Calculated properties

* TaTiCo6 (space group No. 65): EAM (force field) ΔH_mix relative to TiCo3 (I4/mmm) and TaCo3 (I4/mmm) -1.565 meV atom⁻¹